[r²SCAN] tetragonal Hf₂Ga₃ in P4/m, #83: formation energy = -0.49 eV per atom
[r2SCAN+rVV10] orthorhombic FrCeZnTe₃ in Cmcm, #63: formation energy = -1.29 eV per atom
[r²SCAN] rhombohedral MgSiB in R3m, #160: formation energy = -0.05 eV per atom
[r²SCAN] orthorhombic Hf₃CuN in Cmcm, #63: formation energy = -0.95 eV per atom
[r²SCAN] monoclinic Ta₅W₅Mo₂ in C2/m, #12: formation energy = -0.12 eV per atom
[r²SCAN] orthorhombic Ni₄Cu₉Al₁₁ in Cmmm, #65: formation energy = -0.32 eV per atom
[r²SCAN] monoclinic Ba₈Mg₂Au in C2/m, #12: formation energy = -0.15 eV per atom
[r²SCAN] tetragonal NbW₆Mo in P4/mmm, #123: formation energy = -0.04 eV per atom
[r²SCAN] orthorhombic V₅Fe₆Ga in Immm, #71: formation energy = -0.08 eV per atom
[r²SCAN] Pt3Ag7 in C2/m: formation energy = -0.01 eV per atom
[r²SCAN] tetragonal BaPtZn₂P in I4mm, #107: formation energy = -0.74 eV per atom
[r²SCAN] orthorhombic Zr₂Mn₂In in Cmmm, #65: formation energy = -0.15 eV per atom
[r2SCAN+rVV10] triclinic C₅H₅N₉O₆ in P1̄, #2: formation energy = -0.05 eV per atom
[r²SCAN] orthorhombic Ca₅Al₂ in Ibam, #72: formation energy = -0.17 eV per atom
[r2SCAN+rVV10] monoclinic RbHgAuS₂ in P2/c, #13: formation energy = -0.60 eV per atom
[r2SCAN+rVV10] orthorhombic LaRhBi₃ in Pbcm, #57: formation energy = -0.63 eV per atom
[r2SCAN+rVV10] triclinic C₁₀H₁₂N₂NiO₆S₂ in P1̄, #2: formation energy = -0.40 eV per atom
[r2SCAN+rVV10] tetragonal Ba₄Ga₄SnSe₁₂ in P4̄2₁c, #114: formation energy = -1.40 eV per atom
[r²SCAN] Ba2RhGa7 in P-4m2: formation energy = -0.51 eV per atom
[r2SCAN+U] tetragonal LiScVF₆ in P4₂nm, #102: formation energy = -3.60 eV per atom
[r²SCAN] Mg16InAl12 in I-43m: formation energy = 0.00 eV per atom
[r²SCAN] Ti9Cr4Fe in P63/mmc: formation energy = 0.05 eV per atom
[r2SCAN+rVV10] monoclinic K₂CeI₄Br₂ in C2/m, #12: formation energy = -1.60 eV per atom
[r²SCAN] rhombohedral Mg₂Rh₃P in R3̄m, #166: formation energy = -0.65 eV per atom